Within DFT (r2SCAN), low-density amorphous InGaZnO4 (5.53 g/cm³) containing one interstitial O2 molecule (void-adjacent site where it sits as triplet O2 in charge state 0, neither O bonded to a metal) (remark: a learned potential made the glass; not checked against measurements, and a related check on crystals missed; one site in one model; in a larger cell the conduction band may take its electrons; includes a lasting rearrangement of the glass) is found to have a transition level below conduction band (0/-2) of -0.09 eV.